Computed values

Formula  Space group  Case  Method  q_Bader(Pt) [e]  Pt site moment, m(Pt) [μB]  Relaxation volume ΔV_rel [Å3]  Closest Pt-B contact [Å]
hafnium diboride  P6/mmm  Pt replacing Hf  DFT-r2SCAN  -0.46  0  2.3  2.25